formula; symmetry; method; G_VRH [GPa]; isotropic Young's modulus in the Voigt–Reuss–Hill (VRH) scheme [GPa]; elastic stiffness constant C11 [GPa]; elastic stiffness constant C12 [GPa]; elastic stiffness constant C13 [GPa]; elastic stiffness constant C33 [GPa]
tin silicide (SnSi13); R3m, rhombohedral; PET-OMat-S (machine-learned potential); 54.43; 133.3; 160.3; 43.20; 35.88; 174.6